First-principles data

## unsupported 4-cation-layer (111) slab cleaved from ferroelectric o-Hf0.5Zr0.5O2 (Pca21), polar c axis, alternating Hf/Zr planes, 1 × (F⁻ added to the positive face, O → F on the negative face) per 45 Å² surface cell
HSE06 on r²SCAN+rVV10 geometries results
remark: not checked against measurements; the k-mesh can miss a band edge
IP of the P+ surface: 8.12 eV
ionization energy (IE) at the face with negative polarization charge: 7.68 eV
electron affinity χ of the positively poled surface: 2.66 eV
electron affinity of the negative polar surface: 2.21 eV
calculated bandgap energy (counting any surface states): 5.5 eV

## vacuum-separated ZrO2 (010) slab containing 6 cation layers and constructed from the monoclinic structure (space group P21/c), HF uptake: 2 per 27 Å² per face
HSE06 on r²SCAN+rVV10 geometries results
remark: not checked against measurements; sensitive to the arrangement of H; the k-mesh can miss a band edge
average ionization potential of the two surfaces: 8.47 eV
mean electron affinity of the two faces: 3.07 eV
calculated bandgap energy (counting any surface states): 5.4 eV

## unsupported 6-cation-layer (001) slab cleaved from ferroelectric o-ZrO2 (Pca21), polar axis c, 1×2 cell, with 2 × (OH⁻ added on the positive face and H⁺ added on the negative face), doped with 1 Al for Zr and 1 interstitial H per 53 Å² cell, dopants in the middle layers
r²SCAN+rVV10 results
remark: not checked against measurements; sensitive to the arrangement of H; the k-mesh can miss a band edge
IP of the P+ surface: 6.93 eV
ionization energy (IE) at the face with negative polarization charge: 5.88 eV
electron affinity χ of the positively poled surface: 2.76 eV
electron affinity of the negative polar surface: 1.71 eV
calculated bandgap energy (counting any surface states): 4.2 eV

## vacuum-separated HfO2 (-111) slab containing 5 cation layers and constructed from the monoclinic structure (space group P21/c), HF uptake: 4 per 44 Å² per face
r²SCAN+rVV10 results
remark: the same calculation in HSE06 missed its lab check; sensitive to the arrangement of H; the k-mesh can miss a band edge
average bulk-referenced IP of the two surfaces: 6.66 eV

## 4-cation-layer unsupported (101) slab of anatase TiO2 (space group I41/amd), 2×1 surface unit cell, area 39 Å², NH3 adsorbed on both sides, 1 on each
one-shot HSE06 on r²SCAN+rVV10 orbitals and geometries results
remark: not checked against measurements; sensitive to the arrangement of H; the k-mesh can miss a band edge
ionization potential (IP) at the face with the higher vacuum level: 6.46 eV
depth of the valence band maximum below the lower of the two surface vacuum levels: 6.43 eV